First-principles data

- IrZn<sub>4</sub> [I4/m]: r2SCAN meta-GGA iridium electric field gradient (V<sub>zz</sub>) 11.4 ×10²¹ V/m², (V<sub>xx</sub> − V<sub>yy</sub>)/V<sub>zz</sub> at the Ir site 0.00, magnitude of C<sub>Q</sub>(Ir) 224 MHz, Ir NQR frequency ν<sub>NQR</sub> (highest line) 112 MHz